[r2SCAN+rVV10] Ag(100) slab, initially bare, with Cl surface coverage of 9.0 atoms per square nanometre, surface area of 1.33 nm² per cell (remark: a rebuilt layer, which a real surface needn't reach; from a provisional projection): avg. ICOHP (Ag–Ag back bonds, intact), before modification, surface Ag binding 2 added Cl = -0.65 eV, post-modification mean ICOHP of surviving Ag-Ag back bonds at surface Ag bonded to 2 added Cl = -0.59 eV